DFT results

Within DFT (r2SCAN), ordered Sn0.5Si0.125Ge0.375 [Cm, monoclinic] (uniaxially strained by +1% along [001]) is found to have a minimum optical phonon frequency ω_min at the Γ point (imaginary modes negative) of 41.39 cm^-1.
Within DFT (PBEsol), TiPtSi [F-43m, cubic] is found to have a minimum optical phonon frequency ω_min at the Γ point (imaginary modes negative) of 258.4 cm^-1, a lattice thermal conductivity (κxx + κyy + κzz)/3 at 300 K of 31.42 W/m·K and a κl,avg (300 K, no isotope scattering) of 32.91 W/m·K.
Au2InAlS2Se2 [C2, monoclinic] was studied in DFT (PBEsol), where its minimum optical phonon frequency ω_min at the Γ point (imaginary modes negative) equals 18.78 cm^-1, its orientationally averaged electronic relative permittivity εr,∞ equals 8.551 and its orientationally averaged refractive index in the long-wavelength limit equals 2.924.
Within CHGNet 0.3.0+D3(BJ) (machine-learned potential), Br [I4/m, tetragonal] (remark: doubtful: it relaxed to a cell whose proportions differ from the given one's by over 8%) is found to have a minimum optical phonon frequency ω_min at the Γ point (imaginary modes negative) of -25.38 cm^-1.
Within PET-OMat-S (machine-learned potential), NbIrLi [P-62m, hexagonal] is found to have a minimum optical phonon frequency ω_min at the Γ point (imaginary modes negative) of -51.64 cm^-1.
stannite Cu2HgGeS4 was studied in MACE-MPA-0+D3(BJ) (machine-learned potential), where its minimum optical phonon frequency ω_min at the Γ point (imaginary modes negative) equals 35.39 cm^-1.
Ba2IrZnO6 [Fm-3m, cubic] (biaxially strained by -1% in the (001) plane) was studied in DFT (r2SCAN) (remark: not the ground state), where its minimum optical phonon frequency ω_min at the Γ point (imaginary modes negative) equals 109.9 cm^-1.
Ag2ZnGeTe2Se2 [P1, triclinic] was studied in DFT (r2SCAN), where its minimum optical phonon frequency ω_min at the Γ point (imaginary modes negative) equals 25.20 cm^-1.
Within PET-OMat-S (machine-learned potential), Ca2ZnSn [P4/mmm, tetragonal] is found to have a minimum optical phonon frequency ω_min at the Γ point (imaginary modes negative) of 30.14 cm^-1.
Al2PSbO8 [Cmmm, orthorhombic] was studied in r²SCAN+D3(BJ), where its minimum optical phonon frequency ω_min at the Γ point (imaginary modes negative) equals 176.9 cm^-1, its orientationally averaged electronic relative permittivity εr,∞ equals 3.519 and its orientationally averaged refractive index in the long-wavelength limit equals 1.876.
Within DFT (r2SCAN), ZrPtGa [P6_3/mmc, hexagonal] is found to have a minimum optical phonon frequency ω_min at the Γ point (imaginary modes negative) of 50.26 cm^-1.
Within DFT (PBEsol), SrCaRh2Zn [Imm2, orthorhombic] is found to have a minimum optical phonon frequency ω_min at the Γ point (imaginary modes negative) of 73.98 cm^-1.
In the lab, unstrained ZrO2 (phase not stated) shows a thermal conductivity of 2 W/(m K) (ceramic, stabilised) and a thermal conductivity of 2.1 W/(m K) (ceramic, 298 K). Within DFT (PBEsol), anatase-type ZrO2 [I4_1/amd, tetragonal] (biaxially strained by -1.2% in the (110) plane) is found to have a minimum optical phonon frequency ω_min at the Γ point (imaginary modes negative) of 112.2 cm^-1, a lattice thermal conductivity (κxx + κyy + κzz)/3 at 300 K of 13.65 W/m·K, a lattice thermal conductivity perpendicular to the c axis at 300 K of 16.51 W/m·K, a c-axis κ_lat at 300 K of 7.927 W/m·K and a κl,avg (300 K, no isotope scattering) of 13.79 W/m·K.
ZrCuSn [P-6m2, hexagonal] was studied in DFT (PBEsol), where its minimum optical phonon frequency ω_min at the Γ point (imaginary modes negative) equals 81.54 cm^-1.
Within DFT (r2SCAN), In3O2 [R-3m, rhombohedral] is found to have a minimum optical phonon frequency ω_min at the Γ point (imaginary modes negative) of -59.58 cm^-1.
Within MACE-MPA-0 (machine-learned potential), K2RuO2Cl4 [I4/mmm] is found to have a minimum optical phonon frequency ω_min at the Γ point (imaginary modes negative) of -44.03 cm^-1.